Simulation summary

Crystal  Space group  Case  Method  Result
MgPdO3  R-3  -  DFT (PBEsol)  m_e* 1.99 m₀
Ag3VTe4  P-43m  (110) in-plane biaxial strain of -2%  hybrid DFT (HSE06)  calculated VBM–CBM gap 1.30 eV